Compound & System & Method & Difference in zero-point energy between the transition state and the adsorbed state [eV] & ΔE$_{ZPE}$ of the TS with respect to the separated reactants [eV] & Change in the pre-reaction adsorption energy on including ZPE [eV] & Zero-point correction to ΔE$_{rxn}$, from the separated reactants to the separated products [eV] \\
\hline
Ge(111)-Cl surface & reaction GeH4(g) + Cl* → H* + GeH3Cl(g) (exchange with a surface group; the two bonds swap partners) at a surface Ge atom, 1.25 nm² cell & r²SCAN+rVV10 & -0.02 & 0.01 & 0.02 & 0.02 \\